## tetragonal PbHfO3 in P4mm
rSCAN results
remark: doubtful: it includes the strain energy of another functional's geometry
E − E(Pm-3m): -31.49 meV/atom